Fe2P-type CoNiP by DFT-LDA (remark: doubtful: it includes the strain energy of another functional's geometry) → enthalpy of mixing ΔH_mix from the P6̄2m end members Ni₂P and Co₂P -14.22 meV atom⁻¹